OH-terminated α-cristobalite SiO$_2$(101) (4.9 single silanols/nm²), etch step (*O)2SiF2 + HF(g) + HF(g) → (*O)SiF3 + *OH + HF(g) (HF breaking the Si-O back bond, with a second HF as the proton's relay; once the site has reacted with 1 HF), 1.63 nm² slab cell
functional: RPBE//r2SCAN+rVV10
remark: not checked against measurements
co-adsorption energy of both molecules before reaction (negative if bound): -0.67 eV
reaction energy (from the separated reactants to the separated products): -0.03 eV
reaction energy (from the separated reactants to the separated products, at the best site found): -0.29 eV
reaction energy (from the separated reactants to the adsorbed products, before desorption): -0.25 eV
desorption energy of the gaseous product: 0.22 eV